PdIrTe3 (Cmc21, #36) | r2SCAN meta-GGA | electric field gradient Vzz at Ir: -5.66 ×10²¹ V/m² | EFG asymmetry parameter η at the Ir site: 0.84